Within revPBE+D3, Ga4AsP3 (P-43m) is found to have an E_f of -0.44 eV per atom.
beta-Mg3As2 was studied in PBEsol (remark: without LO-TO splitting), where its highest optical phonon frequency at Γ equals 285 cm⁻¹.
Within PBEsol, ordered TiSi0.75Ge0.25 (Cmmm, No. 65) ([010]–[001] shear strain: +2.4%) is found to have a density of states N(E) averaged over approximately EF ± 0.2 eV of 0.556 states/eV per atom, a strain energy per atom of -0.093 meV/atom and a tangential stress of -0.034 GPa.
Within optB86b-vdW, SnCdTe2 (C2/m) (on the lattice of SnGeTe2) is found to have a density of states N(E) averaged over approximately EF ± 0.2 eV of 0.279 states/eV per atom and an average Fermi velocity of 6.592 10⁵ m/s.
Within PBE+D3(BJ), TaMoS3Se (P3m1) (+1% biaxial strain in the (0001) plane) is found to have a relative change in the (0001) interplanar spacing of -0.289 %.
Within PBE, an isolated sheet of HfZrSnS6 is found to have an electron affinity χ of 5.87 eV.
Within PBEsol, Sr2MnVO6 (Pmm2, No. 25) (fixed Ba2MnVO6 cell) is found to have a density of states N(E) averaged over approximately EF ± 0.2 eV of 0.215 states/eV per atom, a DOS spin polarization near EF of 9.71 % and a largest local spin magnetic moment μ_spin of 2.890 Bohr magnetons.
InGa2AlAs4 (Pm, No. 6) was studied in PBEsol, where its V/N equals 24.0 Å3/atom.